1. quartz (silica) (No. 154), Ge(Si)–C(O) complex, q = -2, point group C1: RPBE at r²SCAN's lattice average C–Si bond length over 2 bonds to the defect C 1.774 Å
2. diamond cubic Si (Fd-3m), Sb on Si's site next to interstitial C, charge +1, Cs symmetry: RPBE at r²SCAN's lattice ⟨d(C–Si)⟩ (defect C, 2 neighbors, 64-site cell, 1 k-point) 1.763 Å